formula	system	theory	remark	result
Bi(0001) bonded to β-silicon nitride-type Si₃N₄(101̄0)	-	r²SCAN+rVV10 with HSE06 band edges	-	electron barrier 2.92 eV
Fm-3m PtSn2(110) on Pm-3m LaZn(110)	-	r²SCAN+rVV10	-	work of separation 1.96 J/m²; shortest distance across 2.63 Å; contact potential 1.43 eV
interfacial P impurity on an silicon lattice site, TiC(111) on 4H-SiC(0001)	at a coverage of 3.05 × 10¹⁴ atoms cm⁻²	r2SCAN	a lone dopant may differ; an idealized interface; this method failed its lab check on Si and Ge	shift of the electron barrier (doped less clean) -0.35 eV
cubic Ca₃SnO(110)/orthorhombic Ba₂ZnSb₂(010) heterostructure	-	r²SCAN+rVV10 with HSE06 band edges	-	valence offset (film less substrate) 0.90 eV; conduction offset (film less substrate) 0.53 eV
MoSSe on WSi2N4	-	r²SCAN+rVV10 with HSE06 band edges	-	electron barrier from the lower sheet into the upper -0.654 eV
AlMg on amorphous ZrO2	-	r2SCAN	a learned potential made the glass; this method failed a lab check: effective work function on HfO₂	effective work function 3.579 eV
rhombohedral RbNdS₂(101̄4)/cubic Rb₂S(111) heterostructure	-	r²SCAN+rVV10 with HSE06 band edges	4f levels left out	valence offset (film less substrate) -0.22 eV; conduction offset (film less substrate) -0.11 eV
amorphous Sc₀.₉Ba₀.₁O₁.₄₅/4H-SiC stack	-	dielectric-dependent PBE0	a learned potential made the glass	calculated insulator gap 5.878 eV